SevenNet-l3i5 (machine-learned potential) run on monoclinic LaAuO3 (P2_1/m, monoclinic), (100)-oriented surface, 7.6 Å thin film finished: specific surface energy = 0.46 J/m²
HSEsol run on Y3Ir2NiAl3 (P-62m), (10-10) surface, 17.9 Å film finished: DOS within ~0.2 eV of E_F = 0.530 states/eV per atom
DFT (r2SCAN) run on monoclinic ZnCd5S5Se (P2, monoclinic) finished: B_0 = 61 GPa
DFT (r2SCAN) run on Pb7S5Se2 (P-1) (remark: doubtful) finished: hole eff. mass (directional harmonic avg.) = 0.148 m₀